Computed values

With r2SCAN+rVV10, we obtain for the (510) surface of Nb₃Mo₇ (space group C2/m, monoclinic) a vacuum work function of 4.58 eV.

Calculations on the (311̄) surface of Fe₅Al₄Si (space group C2/m, monoclinic) with r2SCAN yield a vacuum work function of 4.63 eV.

Calculations on the (401) surface of Sc₅HfC₄ (space group C2/m, monoclinic) with r2SCAN+rVV10 yield a vacuum work function of 3.37 eV.

Calculations on the (100) surface of ScZr₂Si₂ (space group P4/mbm, tetragonal) with r2SCAN+rVV10 yield a vacuum work function of 3.63 eV.

Calculations on the (10-14) surface of Pd6Al (space group R-3m) with r2SCAN+rVV10 yield a vacuum work function of 4.88 eV.

Calculations on the (01-12) surface of Mg2Ni3Si (space group R-3m) (no spin) with r2SCAN+rVV10 yield a vacuum work function of 4.26 eV.

With r2SCAN, we obtain for the (102) surface of U₂NiC₃ (space group Pnma, orthorhombic) a vacuum work function of 3.50 eV.

Calculations on the (021) surface of Ni₁₃Ga₉ (space group C2/m, monoclinic) (spin-restricted) with r2SCAN yield a vacuum work function of 4.64 eV.

With r2SCAN+rVV10, we obtain for the (101̄0) surface of Pt₃Te₈ (space group R3̄, rhombohedral) a vacuum work function of 4.72 eV.

Calculations on the (101̄1) surface of MoB₃ (space group R3̄m, rhombohedral) with r2SCAN yield a vacuum work function of 5.86 eV.

Calculations on the (103) surface of YTi₂Ir₂ (space group I4/mmm, tetragonal) with r2SCAN yield a vacuum work function of 3.51 eV.

With r2SCAN, we obtain for the (202̄1) surface of NiAs-type CoAs a vacuum work function of 4.81 eV.